Simulation summary

cubic nickel disilicide (space group Fm-3m, #225) by r2SCAN meta-GGA -> clamped-ion bulk modulus under uniform strain 159 GPa